First-principles data

Formula & Symmetry & System & Method & Defect formation energy [eV] \\
\hline
Nb$_{15}$Ba$_2$O$_{32}$ & R-3, rhombohedral & $\mathrm{V_{O}}^{0}$ defect, site 6c at 0 0 0.24, O-rich & r2SCAN & 5.07 \\
GaHf$_2$C & P6$_3$/mmc, hexagonal & $\mathrm{V_{Hf}}^{0}$ defect, Hf-rich & r2SCAN & 5.49 \\